Within dielectric-dependent range-separated hybrid r2SCAN, the W_Mo-V_S defect pair in a free-standing 2H-MoS₂ monolayer (remark: such values missed their lab check) is found to have a (-/0) defect level above the top of the valence band of 2.09 eV, a (-/0) defect level below the bottom of the conduction band of 0.66 eV and a vacuum-aligned ε(0/-1) of -4.57 eV. Within DD-RSH-CAM, the point defect Auᵢ in anatase O₂Ti in I4₁/amd, No. 141 (remark: a lower state may be missing; spin-orbit coupling matters here, and is left out; less sure for a partly filled d or f shell; this method missed its lab check) is found to have a (+/3+) defect level above the top of the valence band of 3.08 eV and a (+/3+) defect level below the bottom of the conduction band of 1.58 eV. Within HSE06, the point defect Zn_{Hf} in zircon-type HfO₄Si (remark: the host's gap may be too narrow) is found to have a (2-/0) defect level above the top of the valence band of 1.23 eV and a (2-/0) defect level below the bottom of the conduction band of 5.98 eV. Within HISS, Sc on Si's site in beta-Si3N4 in P63/m (net spin 1 μB at charge 0 and 0 μB at charge -1) (remark: this method missed its lab check) is found to have a (-/0) defect level above the top of the valence band of 1.01 eV and a (-/0) defect level below the bottom of the conduction band of 5.62 eV. Interstitial B in MgO in Fm-3m was studied in r2SCAN with HSE06 band edges (remark: a lower state may be missing; the host's gap may be too narrow), where its (-/0) defect level above the top of the valence band equals 5.31 eV and its (-/0) defect level below the bottom of the conduction band equals 1.23 eV. C on Te's site in free-standing monolayer GaTe was studied in rev-vdW-DF2 (remark: such values missed their lab check), where its (2-/-) defect level above the top of the valence band equals 2.13 eV, its (2-/-) defect level below the bottom of the conduction band equals -0.68 eV and its vacuum-aligned ε(-1/-2) equals -3.37 eV. Within DD-r2SCAN, a nearest-neighbor Li_{Zn}–V_{Zn} pair in wurtzite OZn in P6₃mc, No. 186 (minimum-energy configuration at every charge state) (remark: not checked against measurements) is found to have a (2-/-) defect level above the top of the valence band of 1.60 eV, a pressure derivative of the (-1/-2) level position above the valence-band maximum of -8 meV/GPa and a linear pressure coefficient of E_CBM − ε(-1/-2) of 23 meV/GPa. Within r2SCAN with HSE06 band edges, the point defect As_{Ta} in ferroelectric LiO₃Ta in R3c, No. 161 (remark: the host's gap is unsure; the carriers probably lie mostly on the host's atoms) is found to have a (2-/0) defect level above the top of the valence band of 3.77 eV and a (2-/0) defect level below the bottom of the conduction band of 1.67 eV. The point defect Ca_{Al} in wurtzite AlN (M_tot = 2 μ_B at q = +1, M_tot = 1 μ_B at q = 0) was studied in r²SCAN (remark: this method missed its lab check), where its (0/+) defect level above the top of the valence band equals 0.04 eV and its (0/+) defect level below the bottom of the conduction band equals 4.87 eV. Within DD-PBE0 on r2SCAN geometries, an extra Sn atom in organosilicate glass (SiCOH) with two methyl groups to three Si (mean over cells' lowest sites) (remark: not checked against measurements; the glass is a bond-switching model) is found to have a (+/2+) defect level above the top of the valence band of 4.12 eV and a (0/+) defect level above the top of the valence band of 5.15 eV. Within DD-r2SCAN, a nearest-neighbor F_{O}–V_{O} pair in rutile GeO₂ in P4₂/mnm, No. 136 (minimum-energy configuration at every charge state) (remark: not checked against measurements) is found to have a (0/+) defect level above the top of the valence band of 4.58 eV, a pressure derivative of the (+1/0) level position above the valence-band maximum of 33 meV/GPa and a linear pressure coefficient of E_CBM − ε(+1/0) of 19 meV/GPa. The point defect V_{Si} in alpha-quartz O₂Si (total magnetization (μB): 0 for q = 0, 1 for q = -1, metastable minimum for q = -1) was studied in HISS (remark: one charge is never the lowest (negative U); this method missed its lab check), where its (-/0) defect level above the top of the valence band equals 5.05 eV and its (-/0) defect level below the bottom of the conduction band equals 3.93 eV. interstitial oxygen in amorphous indium zinc oxide (In:Zn = 1:1) (peroxide site, distances for charge 0: r(In–O_a) = 2.16, 2.16 Å, r(Zn–O_b) = 2.01 Å, r(In–O_b) = 2.23 Å) was studied in HSE06 (remark: a learned potential made the glass; not checked against measurements, and a related check on crystals missed; one site in one model), where its (2-/0) defect level above the top of the valence band equals 1.60 eV. Within HSE06 + a hydrogenic model with r2SCAN's band mass, the point defect In_{Cd} in zinc-blende CdS (remark: this method missed its lab check) is found to have a (0/+) defect level above the top of the valence band of 2.08 eV and a (0/+) defect level below the bottom of the conduction band of 0.03 eV. Experimentally, CdS (P63mc) has a defect level below the conduction band of 0.03 eV (for In, donor, Cd site) and a defect level below the conduction band of 33.8 meV, or 0.0338 eV (for In, donor, Cd site). Within r2SCAN+rVV10+SOC, a vacancy of S in free-standing monolayer PdS2 (pentagonal) (remark: such values missed their lab check) is found to have a (2-/-) defect level above the top of the valence band of 2.15 eV, a (2-/-) defect level below the bottom of the conduction band of -0.73 eV and a vacuum-aligned ε(-1/-2) of -3.60 eV. Within r2SCAN with HSE06 band edges, the point defect Crᵢ in corundum-type Ga₂O₃ (remark: a lower state may be missing; less sure for a partly filled d or f shell; a charge may not be stable; an unsure finite-size correction; the carriers may be the host's own; the host's gap may be too narrow) is found to have a (5+/6+) defect level above the top of the valence band of 0.26 eV and a (5+/6+) defect level below the bottom of the conduction band of 4.38 eV. Within DD-r2SCAN, interstitial B in monoclinic HfO2 in P21/c (net spin 0 μB at charge +1 and 1 μB at charge 0) (remark: one charge is never the lowest (negative U)) is found to have a (0/+) defect level above the top of the valence band of 5.45 eV and a (0/+) defect level below the bottom of the conduction band of 1.13 eV. Within r2SCAN with HSE06 band edges + a polaron self-interaction correction, the point defect Ge_{Zr} in ferroelectric orthorhombic O₂Zr (remark: a charge may not be stable; the host's gap may be too narrow; the carriers probably lie mostly on the host's atoms) is found to have a (0/+) defect level above the top of the valence band of 0.90 eV and a (0/+) defect level below the bottom of the conduction band of 4.60 eV. Within r2SCAN with HSE06 band edges, Al on Nb's site in ferroelectric LiNbO3 in R3c (remark: the host's gap is unsure; the carriers probably lie mostly on the host's atoms) is found to have a (3+/4+) defect level above the top of the valence band of 1.01 eV and a (3+/4+) defect level below the bottom of the conduction band of 4.02 eV. Within r2SCAN+rVV10, free-standing 2H-WSe₂ monolayer with an adsorbed C atom (remark: the same atoms are lower as another defect; such values missed their lab check) is found to have a (-/0) defect level above the top of the valence band of 1.80 eV, a (-/0) defect level below the bottom of the conduction band of -0.10 eV and a vacuum-aligned ε(0/-1) of -3.54 eV. A nearest-neighbor Mg_{Ga}–Fᵢ pair in wurtzite GaN in P6₃mc, No. 186 (minimum-energy configuration at every charge state) was studied in HSE06 (remark: not checked against measurements), where its (-/0) defect level above the top of the valence band equals 1.28 eV, its pressure derivative of the (0/-1) level position above the valence-band maximum equals -1 meV/GPa and its linear pressure coefficient of E_CBM − ε(0/-1) equals 39 meV/GPa. an interstitial Cu solute atom in organically modified silicate glass (SiCOH) with two methyl groups to every three Si (averaged over cells with only the lowest-energy site of each counted) was studied in HSE06 on r2SCAN geometries (remark: not checked against measurements; the glass is a bond-switching model), where its (+/2+) defect level above the top of the valence band equals 0.60 eV and its (-/+) defect level above the top of the valence band equals 4.85 eV. O on F's site in α-AlF3 in R-3c was studied in r2SCAN with HSE06 band edges (remark: the host's gap may be too narrow; this method missed its lab check), where its (0/+) defect level above the top of the valence band equals 1.90 eV, its (0/+) defect level below the bottom of the conduction band equals 8.62 eV, its (-/0) defect level above the top of the valence band equals 5.23 eV and its (-/0) defect level below the bottom of the conduction band equals 5.28 eV. an adatom of F on free-standing monolayer GeS (puckered) was studied in dielectric-dependent range-separated hybrid r2SCAN (remark: one charge is never the lowest in HSE06 (negative U); such values missed their lab check), where its (0/+) defect level above the top of the valence band equals 1.76 eV, its (0/+) defect level below the bottom of the conduction band equals 1.70 eV, its vacuum-aligned ε(+1/0) equals -4.38 eV, its (-/0) defect level above the top of the valence band equals 1.43 eV, its (-/0) defect level below the bottom of the conduction band equals 2.03 eV and its vacuum-aligned ε(0/-1) equals -4.71 eV. Within r2SCAN with HSE06 band edges, the point defect La_{Si} in sinoite (N₂OSi₂) (remark: the carriers may be the host's own; less sure for a partly filled d or f shell; a charge may not be stable; the host's gap may be too narrow; this method missed its lab check) is found to have a (2-/-) defect level above the top of the valence band of 6.21 eV and a (2-/-) defect level below the bottom of the conduction band of 0.40 eV. an extra Mo atom in amorphous GeSe2 (mean over cells' lowest sites) was studied in r²SCAN (remark: not checked against measurements; a learned potential made the glass; the guest binds to a flaw of the glass in some cells; charge or spin leaves the guest in some cells; inside a band), where its (2+/3+) defect level above the top of the valence band equals -0.62 eV. The point defect Ru_{Ba} in tetragonal perovskite BaO₃Ti was studied in HSE06 (remark: the perfect host is probably unstable at 0 K; less sure for a partly filled d or f shell; the host's gap is unsure), where its (2+/4+) defect level above the top of the valence band equals 1.24 eV, its (2+/4+) defect level below the bottom of the conduction band equals 2.13 eV, its (+/2+) defect level above the top of the valence band equals 1.90 eV, its (+/2+) defect level below the bottom of the conduction band equals 1.47 eV, its (0/+) defect level above the top of the valence band equals 2.30 eV and its (0/+) defect level below the bottom of the conduction band equals 1.07 eV. The point defect V_{C} in 3C-CSi in F-43m, No. 216 (minimum-energy configuration at every charge state) was studied in DD-r2SCAN (remark: not checked against measurements), where its (0/+) defect level above the top of the valence band equals 2.02 eV, its pressure derivative of the (+1/0) level position above the valence-band maximum equals -5 meV/GPa and its linear pressure coefficient of E_CBM − ε(+1/0) equals 3 meV/GPa. Within r2SCAN+rVV10+SOC, free-standing 2H-MoSe₂ monolayer with an adsorbed Cl atom (remark: such values missed their lab check) is found to have a (0/+) defect level above the top of the valence band of -0.10 eV, a (0/+) defect level below the bottom of the conduction band of 1.56 eV, a vacuum-aligned ε(+1/0) of -5.58 eV, a (-/0) defect level above the top of the valence band of 0.64 eV, a (-/0) defect level below the bottom of the conduction band of 0.82 eV and a vacuum-aligned ε(0/-1) of -4.84 eV. Within HSE06, the point defect Clᵢ in CuAu-ordered AlAs₂Ga (atomically ordered alloy) (remark: a lower state may be missing; this method missed its lab check) is found to have a (-/+) defect level above the top of the valence band of 0.96 eV and a (-/+) defect level below the bottom of the conduction band of 0.89 eV. Within r²SCAN, the point defect Tl_{Si} in diamond cubic Si (minimum-energy configuration at every charge state) is found to have a (-/0) defect level above the top of the valence band of 0.08 eV, a pressure derivative of the (0/-1) level position above the valence-band maximum of -3 meV/GPa and a linear pressure coefficient of E_CBM − ε(0/-1) of -15 meV/GPa. Measurements on Si (Fd-3m) find a defect level above the valence band of 0.246 eV (for Tl, acceptor, optical ionization). Within HSE06, the point defect Cᵢ in cubic AlAs₄In₃ in P-43m, No. 215 (atomically ordered alloy) (remark: a charge may not be stable; a lower state may be missing; spin-orbit coupling matters here, and is left out; this method missed its lab check) is found to have a (+/2+) defect level above the top of the valence band of 0.10 eV and a (+/2+) defect level below the bottom of the conduction band of 0.94 eV.